First-principles data

monoclinic hafnium oxide, Mo-on-Hf substitution (MoHf), q = -3, S = 1/2, approximately C1 symmetry / DD-PBE0 on HSE06 geometries (remark: this charge is never the stable one) / total hafnium spin population: -0.11 electrons / total molybdenum spin population: 0.98 electrons / total oxygen spin population: 0.12 electrons
HZO (HfZrO4) (space group No. 7), native O interstitial (O_{i}), polar orthorhombic phase, alternating Hf/Zr (001) layers, charge state +1, S = 1/2, approximately C1 symmetry / HSE06 (remark: this charge is never the stable one) / total hafnium spin population: -0.01 electrons / total oxygen spin population: 1.01 electrons / total zirconium spin population: -0.01 electrons